Simulation summary

DFT (r2SCAN) gives tetragonal Tl₅Ti₄Sc (No. 123) a spin polarisation near the Fermi level of -10.99 % and a largest local spin magnetic moment μ_spin of 0.478 μ_B.